Computed values

Fr$_2$H$_6$Pd (Fm$\bar{3}$m, #225); GGA-PBEsol (remark: without LO-TO splitting); top optical phonon: 1943 cm⁻¹
Pd2Au5Ag2, (001) film, about 8 Å thick (on the ordered crystal's own axes), with Cu for the outermost Au; rev-vdW-DF2; work function: 4.7 eV
HgS (P42/mnm), (110) surface, 12.7 Å film; GGA-PBEsol; surface energy: 0.2 J/m²
Fe4IrAl5, (110) film, about 8 Å thick; r²SCAN; net moment: 1.0 μB per atom